First-principles data

diamond cubic Si, diffusion of interstitial Co, path: the lowest for long-range travel, charge 0 | DFT-HSE06 (remark: a rival form or path lies close; the same calculation in r2SCAN missed its lab check) | volume of migration, defined as +∂Em/∂p: 4.2 Å³ | lowest slope of migration energy vs. tensile biaxial strain in the (001) plane among hop orientations: -44 meV/% | strain derivative of the migration barrier for biaxial strain in the (001) plane (tensile positive), maximum over orientations: -26 meV/% | lowest (signed) strain coefficient of the migration energy among orientations, under uniaxial tension along [110]: -27 meV/% | maximum strain derivative of the migration barrier over orientations, uniaxial stress along [110] (tensile strain positive): -6 meV/%
4H-SiC, diffusion of interstitial Al, path: the lowest for long-range travel within one plane, charge +1 | DFT-r2SCAN (remark: a rival form or path lies close; not checked against measurements) | volume of migration, defined as +∂Em/∂p: 0.9 Å³ | dE_m/dε for in-plane biaxial strain, (001) plane (ε > 0 in tension): -154 meV/% | lowest (signed) strain coefficient of the migration energy among orientations, under uniaxial tension along [100]: -158 meV/% | maximum strain derivative of the migration barrier over orientations, uniaxial stress along [100] (tensile strain positive): 69 meV/%
zinc-blende GaAs in F4̄3m, diffusion of interstitial Mg, path: the lowest for long-range travel, charge +2 | DFT-PBEsol (remark: a rival form or path lies close; the same calculation in r2SCAN missed its lab check) | volume of migration, defined as +∂Em/∂p: 3.4 Å³ | dE_m/dε for in-plane biaxial strain, (001) plane (ε > 0 in tension): -16 meV/% | lowest (signed) strain coefficient of the migration energy among orientations, under uniaxial tension along [110]: -24 meV/% | maximum strain derivative of the migration barrier over orientations, uniaxial stress along [110] (tensile strain positive): 8 meV/%
alpha-Al₂O₃, diffusion of interstitial Cl, path: the lowest for long-range travel, charge +1 | DFT-HSE06 (remark: a rival form or path lies close; not checked against measurements) | volume of migration, defined as +∂Em/∂p: -1.3 Å³ | dE_m/dε for in-plane biaxial strain, (001) plane (ε > 0 in tension): 182 meV/% | lowest (signed) strain coefficient of the migration energy among orientations, under uniaxial tension along [100]: -21 meV/% | maximum strain derivative of the migration barrier over orientations, uniaxial stress along [100] (tensile strain positive): 173 meV/%
C-type Y₂O₃, diffusion of interstitial F, path: the lowest for long-range travel, charge -1 | DFT-PBEsol (remark: a rival form or path lies close; not checked against measurements) | volume of migration, defined as +∂Em/∂p: 2.8 Å³ | lowest slope of migration energy vs. tensile biaxial strain in the (001) plane among hop orientations: -67 meV/% | strain derivative of the migration barrier for biaxial strain in the (001) plane (tensile positive), maximum over orientations: 25 meV/% | lowest (signed) strain coefficient of the migration energy among orientations, under uniaxial tension along [110]: -67 meV/% | maximum strain derivative of the migration barrier over orientations, uniaxial stress along [110] (tensile strain positive): 28 meV/%
fcc Ir in Fm-3m, Ga migration by the vacancy mechanism, path: the lowest for long-range travel, on Ir's site, paired with a vacancy of Ir | DFT-PBEsol (remark: this method missed its lab check) | volume of migration, defined as +∂Em/∂p: 2.2 Å³ | lowest slope of migration energy vs. tensile biaxial strain in the (111) plane among hop orientations: -146 meV/% | strain derivative of the migration barrier for biaxial strain in the (111) plane (tensile positive), maximum over orientations: -54 meV/% | lowest (signed) strain coefficient of the migration energy among orientations, under uniaxial tension along [100]: -144 meV/% | maximum strain derivative of the migration barrier over orientations, uniaxial stress along [100] (tensile strain positive): 37 meV/%
B31 NiSi, diffusion of the Zr_Ni-V_Ni complex, path: the lowest for long-range travel along one line | DFT-r2SCAN (remark: a rival form or path lies close; not checked against measurements) | volume of migration, defined as +∂Em/∂p: 6.9 Å³ | dE_m/dε for in-plane biaxial strain, (001) plane (ε > 0 in tension): -185 meV/% | strain sensitivity of the diffusion (migration) barrier, ∂Em/∂ε, uniaxial stress along [100], tension positive: -172 meV/%
hexagonal GaN, diffusion of interstitial Ni, path: the lowest for long-range travel within one plane, charge +2 | DFT-HSE06 (remark: a rival form or path lies close; not checked against measurements) | volume of migration, defined as +∂Em/∂p: 7.7 Å³